DFT results

[Zr(C₄H₄O₄)(OH)₂(H₂O)₂]⁰(aq), octahedral, singlet, ligand bound by 2 carboxyl O; ligand, in any protonation state: succinate by B3LYP-D4/C-PCM with 12 explicit outer waters => d_av(Zr–O_carboxyl) 2.133 Å, d_avg(Zr–OH) 1.982 Å, Zr–water bond distance (avg.) 2.275 Å, hydrogen-bond number N_HB (donor: solute, acceptor: outer waters) 6, number of hydrogen bonds accepted from outer-sphere water molecules 7